Task: estimate the HISS result for the (110) surface of MgC2 (space group P42/mnm) (5.5 Å film).
Answer: VBM depth below vacuum 7.74 eV

Q: What does HSE06 give for the (101) face of α-cristobalite silica (4.1 Å film) (remark: doubtful)?
A: The VBM depth below vacuum is 9.46 eV.
Measurements on SiO2 (amorphous) find an ionisation energy of 9.4 eV.